crystal; space group; case; method; remark; result
HfPtSi₂(010) surface; #31; 5.7 Å film; DFT (r2SCAN); -; surface energy 1.49 J/m²
Sr₂PdIn₂; -; (001)-oriented film, about 11 Å thick (on the ordered crystal's own axes), with Ga for the outermost In; DFT-PBEsol; -; work function 2.85 eV
SrZn2P2; P-3m1; Cu substituting for Zn, 1 in 12; DFT (LDA); doubtful: it includes the strain energy of another functional's geometry; substitution energy 0.64 eV
strontium stannate; #74; oxygen-site phosphorus (4-fold site), 16.7% P; DFT (r2SCAN); -; "net spin moment of the cell 1 μB; largest spin moment on one atom 0.535 μB"
ordered In₀.₅Ga₀.₅Sn; #123; gallium-site cadmium, 1 in 8; DFT (r2SCAN); doubtful: the cells may differ in a second way, such as a distortion that only some of them made, so their differences needn't come from the stated change; "mean distance from the doped site to its 12 nearest neighbours 3.228 Å; change in volume per atom 0.517 %"
PtPd₉Ag₂; #123; -; DFT-PBEsol; -; density of states within about 0.4 eV of the Fermi level 1.335 states/eV per atom
SZO(010) surface; #15; 10.0 Å film; DFT-PBEsol; -; ionization potential 4.63 eV
YPdAs; #129; -; DFT (r2SCAN); -; "lattice constant a 4.125 Å; lattice constant c 6.949 Å"
nickel metavanadate(001) surface; #15; 5.3 Å film; r²SCAN+rVV10; -; largest spin moment on one atom 1.644 μB
V₃InO₆; #146; -; DFT (r2SCAN); -; formation energy -2.43 eV per atom
Fe5CoRh2; I4/mmm; -; DFT (LDA); -; "magnetocrystalline anisotropy (positive for an easy axis) 0.029 meV/atom; magnetocrystalline anisotropy per volume (positive for an easy axis) 0.391 MJ/m³; orbital moment of the most magnetic element 0.068 μB; energy of mixing from Fe5Rh3 and Fe5Co3 in the Im-3m structure 18.95 meV/atom; Poisson's ratio (Hill average) 0.313; longitudinal speed of sound in a polycrystal 6.132 km/s"
Ba₃Mg₄Au₄; #71; -; SevenNet-0 (machine-learned potential); -; formation energy -0.60 eV per atom
Pb5S3Te2; R-3m; (010) surface, 6.5 Å film; MACE-MPA-0 (machine-learned potential); -; surface energy 0.38 J/m²
Ti2GaSi3; Amm2; (010) surface, 7.1 Å film; DFT (r2SCAN); -; surface energy 2.15 J/m²
Ca2La3Sn3; P63/mcm; neutral Ca vacancy, 32-atom cell; DFT (r2SCAN); -; density of states within about 0.4 eV of the Fermi level 0.416 states/eV per atom
V₂CdCl₆; #12; 2D form, 1 layer; r²SCAN+rVV10; not the ground state; mean electron effective mass 0.78 electron masses
Hg₂SnGeAs₄; #82; -; DFT-PBEsol; doubtful: the k-points may have missed a band edge, or a crossing of bands; calculated gap between filled and empty levels 0.017 eV
Y₄AgAl₃; -; (110)-oriented film, about 10 Å thick, with Cd for the outermost Al; DFT (r2SCAN); -; work function 3.49 eV
LaPd₅Ag₂(100) surface; #139; 8.3 Å film; DFT-PBEsol; -; surface energy 1.41 J/m²
Pd₉NiSn₂; #123; tin-site lead, 1 in 4; DFT-PBEsol; doubtful; largest spin moment on one atom 0.602 μB
Hg₃STe₂(100) surface; #36; 13.4 Å film; SG4; -; calculated band gap 0.52 eV
Y₆In₅Ga; #12; neutral yttrium on the indium site (site 2 of 3), 36-atom cell, from the pure elements; r²SCAN+SOC; doubtful: it includes the strain energy of another functional's geometry; formation energy 0.97 eV
AgCd₂GaS₂Se₂; #6; -; hybrid DFT (HSE06); -; "calculated widest gap near the Fermi level 0.229 eV; calculated gap between filled and empty levels 0.229 eV"
Hf₃Pt₂NiAl₃(10-10) surface; #189; 18.3 Å film; DFT (r2SCAN); -; "mean distance to the nearest neighbour 2.604 Å; distance between the film's outermost nuclei 16.80 Å; shortest distance between two atoms 2.439 Å"
Ca₄Mg(001) surface; #114; 7.7 Å film; DFT (r2SCAN); -; density of states within about 0.2 eV of the Fermi level 1.041 states/eV per atom
Pt6Zn8Al; R-3; -; DFT (r2SCAN); -; volume 16.0 Å³ per atom
Ba₃LaO₄; #31; -; DFT (LDA); -; density of states within about 0.4 eV of the Fermi level 0.437 states/eV per atom
LuAlNb2O8; P1; Ti substituting for Nb (6-fold site), 1 in 6; DFT (r2SCAN); -; substitution energy 1.75 eV
cadmium(II) iodide; #166; 2D form, 2 layers; HSE06+D3; -; cleavage energy 0.14 J/m²
TiAuCu₂; #225; -; DFT-PBEsol; -; volume 13.7 Å³ per atom
Li₂In₂STe₃; #5; neutral tellurium monovacancy (site 2 of 2), 32-atom cell, from the pure elements; DFT (r2SCAN); -; formation energy 2.06 eV
SrIrCuZn; R3m; neutral Sr vacancy, 32-atom cell; r²SCAN+SOC; -; density of states within about 0.4 eV of the Fermi level 0.435 states/eV per atom